First-principles data

## Co5Cu3 (Fmm2), -1.5% biaxial strain in the (010) plane
DFT-LDA results
net magnetization: 0.93 Bohr magnetons per atom

## Ti3VO8 (Immm)
r2SCAN meta-GGA results
net magnetization: 0.08 Bohr magnetons per atom

## PrMn3C2 (P6/mmm), at the lattice parameters of PrRu3C2
DFT-LDA results
net magnetization: 0.51 Bohr magnetons per atom

## TaReS4 (P-6m2)
PBE+D3(BJ) results
net magnetization: 0.04 Bohr magnetons per atom

## Mn2FeNi3 (Pmmm)
LAK results
net magnetization: 1.96 Bohr magnetons per atom

## ScCrH2 (Pmmm)
GGA-PBEsol results
net magnetization: 0.54 Bohr magnetons per atom

## hexagonal gadolinium(III) oxide (P-3m1), -1% [11-20] uniaxial strain
GGA-PBE results
net magnetization: 2.80 Bohr magnetons per atom

## SrFe2HfO6 (R3), biaxial ε_∥ = +3%, (0001) plane
optB88-vdW results
net magnetization: 0.00 Bohr magnetons per atom

## Y2CoTiO6 (Fm-3m), at the lattice parameters of La2CoTiO6
HSE06 hybrid DFT results
remark: doubtful: the run may have ended in a false, metastable or unconverged electronic or spin state
net magnetization: 0.10 Bohr magnetons per atom

## PbVB3O7 (Cmme)
PBE+U results
net magnetization: 0.00 Bohr magnetons per atom

## cubic perovskite RbVF3
r2SCAN meta-GGA results
net magnetization: 0.00 Bohr magnetons per atom

## MnFeAl2Sn2 (P-4m2)
PW91 results
net magnetization: 0.37 Bohr magnetons per atom

## Mn2AsCl (P-6m2)
r²SCAN+rVV10 results
net magnetization: 0.00 Bohr magnetons per atom

## Mn3Fe2SiC (Cmcm)
GGA-PBE results
net magnetization: 0.70 Bohr magnetons per atom

## cobalt ferrite (Fd-3m), pressure: 10 GPa
optB86b-vdW results
net magnetization: 0.71 Bohr magnetons per atom
lab value: CoFe2O4 (spinel, Fd-3m): saturation moment per atom = 0.521 μB (single crystal, 10 K, flux-grown bulk crystal, partially inverse spinel)

## CsMnI3 (P63/mmc), +3% biaxial strain in the (0001) plane, other dimensions held
DFT-LDA results
net magnetization: 0.00 Bohr magnetons per atom

## LiAg3Rh2O6 (C2/m), +4.5% [001] uniaxial strain
r2SCAN meta-GGA results
net magnetization: 0.17 Bohr magnetons per atom

## BaPbRu2O6 (I-42m)
r2SCAN meta-GGA results
net magnetization: 0.40 Bohr magnetons per atom

## RbScCo2F10 (Pmma)
PBE+U results
net magnetization: 0.00 Bohr magnetons per atom

## NiFe2 (Fm-3m)
GGA-PBEsol results
net magnetization: 2.11 Bohr magnetons per atom

## Fe2Co3Ni3 (P-4m2)
GGA-PBEsol results
net magnetization: 1.48 Bohr magnetons per atom

## Fe5Co3 (Im-3m), +1.6% biaxial strain in the (001) plane
DFT-LDA results
net magnetization: 2.32 Bohr magnetons per atom

## WVS3Se (P3m1)
PBE+D3(BJ) results
net magnetization: 0.12 Bohr magnetons per atom

## CoBC (P-6m2)
r2SCAN meta-GGA results
net magnetization: 0.63 Bohr magnetons per atom

## BiCrO2F2 (C2/c)
r2SCAN meta-GGA results
net magnetization: 0.00 Bohr magnetons per atom

## Fe2PtCo (Pmmm), at the lattice parameters of Fe2PtPd
GGA-PBE results
net magnetization: 1.90 Bohr magnetons per atom

## Cr2CN (R-3m), ferromagnetically ordered
r2SCAN meta-GGA results
net magnetization: 1.17 Bohr magnetons per atom

## CoCu (P-6m2), at the lattice parameters of CoPd
GGA-PBEsol results
net magnetization: 0.85 Bohr magnetons per atom

## CoCd (P-6m2)
GGA-PBEsol results
net magnetization: 0.72 Bohr magnetons per atom

## Mo4AlSe8 (F-43m)
GGA-PBE results
net magnetization: 0.00 Bohr magnetons per atom

## L21 MnNi2Ge, pressure: 2.5 GPa
SCAN results
net magnetization: 1.07 Bohr magnetons per atom

## BiNiO3 (R3c), spins ferromagnetic
RPBE results
remark: doubtful
net magnetization: 0.18 Bohr magnetons per atom